DFT results

neodymium ruthenium boride NdRu3B2 in P6/mmm / r2SCAN with the coupling to phonons / linear specific heat coefficient γel (r2SCAN, incl. any SOC correction): 13.44 mJ/(mol K²)
zinc beryllium sulfide Zn3BeS4 in R3m / r2SCAN+rVV10 / mass per unit volume: 3.82 g/cm³ / energy relative to competing phases: 36 meV atom⁻¹ / cohesive energy Ec: 3.66 eV atom⁻¹
B2 Co5 P1 in I4/mcm / DFT-r2SCAN / ΔEf: -0.25 eV atom⁻¹
scandium indium telluride ScInTe3 in R3m / DFT-r2SCAN / average volume per atom: 34.1 Å³ per atom
Cd2 K2 O7 Si2 in C2221 / PBE0 (remark: without LO-TO splitting) / highest-frequency Γ mode without LO–TO splitting: 1031 1/cm
Y8ZrN6 in R-3, (01-18) surface / DFT-r2SCAN / specific surface energy: 1.69 J/m2
Ag3 O4 Sb1(111) slab in P4122 / DFT-r2SCAN / specific surface energy: 0.73 J/m2
Ac2GeO5 in Pnma / DFT-r2SCAN / κL along the highest-κ direction at room temperature (r2SCAN, BTE): 1.74 W/(m·K)